At the r2SCAN+rVV10 level, orthorhombic KTlAg$_2$I$_4$ (I222) shows a hole effective mass along a of 0.48 m_e, a hole effective mass along the b axis of 0.49 m_e and a m$_h$* (∥ c) of 2.1 m_e.

According to r2SCAN+U, orthorhombic K$_2$NaTiF$_6$ (Immm) has a m$_h$* (∥ c) of 19 m_e, a hole effective mass along a of 34 m_e and a hole effective mass along the b axis of 43 m_e.